## copper chromium oxide (CuCrO2) (space group R-3m)
SevenNet-l3i5 (machine-learned potential) results
remark: not the ground state
lowest zone-center optical phonon frequency (negative if imaginary): 125.7 cm-1

## Pt3NiAl4 (space group R3), +1% biaxial strain in the (0001) plane
PET-OMAD-S (machine-learned potential) results
lowest zone-center optical phonon frequency (negative if imaginary): 88.67 cm-1

## ordered Mg0.5Zn0.5Te (space group R3m)
BLYP results
lowest zone-center optical phonon frequency (negative if imaginary): 49.32 cm-1

## ZrSi2C2Sn (space group P3m1)
PET-OMAD-S (machine-learned potential) results
lowest zone-center optical phonon frequency (negative if imaginary): 33.25 cm-1